compound; case; functional; remark; result
Si vacancy near the interface of SiO2 on 4H-SiC(11-20); at a depth of 6.8 Å in the 4H-SiC from interface 2, site bound to 4 C; HSE06; one site in one model; "net spin moment (charge state -4) 0.00 μB; shortest distance across the vacancy, C-C (charge state -4) 3.37 Å"
V_O–NH complex near the a-SiO2/a-InGaZnO4 interface (model 2); d_int = 1.7 Å (in a-SiO2, from interface #1); HSE06; one site in one model; "net spin moment (charge state +1) 1 μB; largest Hirshfeld spin of one atom, on N (charge state +1) 0.74 μB"
complex of an O vacancy and 2 substitutional Y (replacing 2 neighboring Hf) close to the amorphous HfO2/amorphous InGaZnO4 interface; d_int = 0.0 Å (in a-HfO2, from interface #1); HSE06; one site in one model; "net spin moment (charge state -1) 1 μB; largest Hirshfeld spin of one atom, on In (charge state -1) 0.41 μB"
interstitial O atom in the vicinity of the a-HfO2/a-In3GaZn2O8 interface; 1.8 Å into the amorphous In3GaZn2O8 from interface 1, bonded to 1 Hf + 1 O at charge +2, bonded to 1 Hf + 2 Zn at charge -2; HSE06; one site in one model; "net spin moment (charge state 0) 0.00 μB; length of the O atom's shortest bond, to O (charge state 0) 1.417 Å; intrinsic atomic orbital (IAO) charge of the O atom (charge state 0) -0.42 e"